DFT results

## V_Te–O_Te vacancy–substitution complex, coplanar, in isolated monolayer 2H-MoTe₂
DFT-HSE06 results
remark: such sites, shapes and spins missed their lab check
O–Mo bond length to the nearest neighbor (q = -1): 2.02 angstrom
Bader charge of the O atom in charge state -1: -1.13 e
O–Mo bond length to the nearest neighbor (q = -2): 2.03 angstrom
Bader charge of the O atom in charge state -2: -1.13 e